Computed values

B at a Σ = 11 (113)[1-10] symmetric tilt GB in body-centred cubic W (areal solute density 1/1.00 nm⁻²) was studied in r2SCAN (remark: not checked against measurements), where its ΔE_seg,FS from interstitial bulk W, minimum-energy site on either fracture surface, negative if bound equals -3.88 eV.